AcPdSb (space group P6<sub>3</sub>/mmc, No. 194) by r2SCAN+rVV10 => DOS at the Fermi level 0.13 per eV per atom